Computed values

rSCAN run on ordered Sn0.25Si0.75 (space group P3m1) (remark: doubtful: the gap is so narrow that the bands may be crossed or inverted) finished: computed band gap E_g = 0.14 eV
r2SCAN+rVV10 run on Co2FeTl (space group Fm-3m) (remark: doubtful: it includes the strain energy of another functional's geometry) finished: enthalpy of formation = 0.31 eV/atom
DFT-PBE run on ordered In0.25Ga0.75N (space group P3m1), -2.4% [0001] uniaxial strain, lateral dimensions fixed finished: direction-averaged hole mass m_h (harmonic mean) = 0.514 m₀, strain energy per atom = 7.799 meV/atom, uniaxial stress (tension positive) = -8.013 GPa
SevenNet-0 (machine-learned potential) run on LaLi3PSb (space group P3m1) finished: bulk modulus = 50 GPa